First-principles data

1. zinc-blende AlN, at 9 GPa: vdW-DF-cx hole mass (harmonic mean over directions) 1.054 m_e
2. tetragonal MgVF₆ (space group No. 123), P4/mmm-type order, 33% pairs of dissimilar atoms: HSE (remark: doubtful) calculated band gap 0.3 eV
3. monoclinic Ti₂ZrMoSe₈ (space group No. 12): rVV10 density of states within about 0.4 eV of the Fermi level 0.468 states/eV per atom, spin polarisation near the Fermi level 18.88 %, shear modulus (Hill average) 22.00 GPa, Young's modulus (Hill average) 54.68 GPa, largest spin moment on one atom 1.176 μB, Poisson's ratio (Hill average) 0.242
4. TaRh3B (space group Pm-3m): GGA-PBEsol density of states within about 0.2 eV of the Fermi level 1.300 states/eV per atom, shear modulus (Hill average) 47.49 GPa, Young's modulus (Hill average) 134.5 GPa, elastic constant C11 437.3 GPa, elastic constant C12 184.0 GPa, elastic constant C44 21.10 GPa
5. BaYSi4 (space group P6/mmm): rSCAN density of states within about 0.4 eV of the Fermi level 0.444 states/eV per atom
6. cubic Cu₉In₄ (space group No. 215), at 2.5 GPa: GGA-PBEsol density of states within about 0.4 eV of the Fermi level 0.188 states/eV per atom
7. Sc2In2P3F3 (space group C2), -1.5% uniaxial strain along [010]: PET-MAD-S 1.6 (machine-learned potential) volume 20 Å³/atom
8. rhombohedral C₃H₁₂GaN (space group No. 160), at 8 GPa: HSE06+D3 lowest optical phonon at the zone centre (negative if imaginary) -274.4 cm⁻¹
9. Ti7Ru (space group I4/mmm): MACE-MPA-0 (machine-learned potential) (remark: without LO-TO splitting) highest zone-center phonon 230 cm-1
10. tetragonal RbMgSb (space group No. 129): HSE calculated smallest direct gap 1.693 eV, shear modulus (Hill average) 14.24 GPa, Young's modulus (Hill average) 35.05 GPa, elastic constant C11 52.81 GPa, elastic constant C12 7.81 GPa, elastic constant C13 12.47 GPa
11. hexagonal PtMo₂Se₂Te₄ (space group No. 187): OFR2 (remark: doubtful: it includes the strain energy of another functional's geometry) formation energy -0.2 eV/atom
12. rhombohedral RuBi₆O₁₂ (space group No. 148): r²SCAN calculated band gap 0.0 eV
13. rhombohedral Pt₄AsN₇ (space group No. 146): vdW-DF-C09 calculated smallest direct gap 0.412 eV
14. cubic LaYAl₂ (space group No. 225): MS0 (remark: doubtful) mean Fermi velocity 5.779 10⁵ m/s
15. rhombohedral LaYO₃ (space group No. 148), R3̄-type order, 50% pairs of dissimilar atoms: SevenNet-l3i5+D3(BJ) (machine-learned potential) (remark: doubtful: a label or description may not fit the structure that was computed) energy relative to the R-3 order with 61% unlike pairs 25.46 meV/atom
16. hexagonal Ti₄InPbN₂ (space group No. 187): PET-MAD-S 1.6 (machine-learned potential) lowest optical phonon at the zone centre (negative if imaginary) 47.08 cm⁻¹